Crystal  System  Functional  Remark  Isotropic part of the ²⁵Mg hyperfine tensor [MHz]  ²⁵Mg axial hyperfine parameter b (A∥ = a + 2b) [MHz]
rock salt magnesia  Al–N defect pair (Al_Mg–N_O), charge +1, spin 1/2, about C2v symmetry, nucleus: Mg with 5 O at 2.05 to 2.13 Å and 1 N at 2.16 Å, 2.16 Å from the atom with the most spin, mean of 4 alike  PBEsol on HSE06 geometries  the isotropic part lacks core polarization  -0.02  -0.87